Computed values

α-cristobalite SiO2(101) with 4.9 single silanols per nm², Si atom (in C4H11NSi; bonded to H and N, and to O of the surface) of the adsorbed product of the step O-SiH2(NEt2)* + H → O-SiH(NEt2)* + H2 (earlier: SiH2(NEt2)2 binds at O-H and loses NEt2 as HNEt2), coverage 0.61 per nm²; PBEsol ΔSCF on r2SCAN+rVV10 geometries (remark: not checked against measurements; the product may have lower forms); core-level Si 2p3/2 binding-energy shift (relative to Si bonded to 2 H and 2 N in gaseous SiH2(NEt2)2): 0.91 eV